Calculated properties

We ran HISS on an O vacancy near the interface of orthorhombic HfO2(100) on amorphous SiO2 (site in the amorphous SiO2 film, 4.6 Å off interface 2, CN = 2 (Si)) (remark: one site in one model; not converged with the cell's size; the same calculation in HSE06 missed its lab check) and found that its transition level above valence band of orthorhombic HfO2 (+2/0) is 2.80 eV.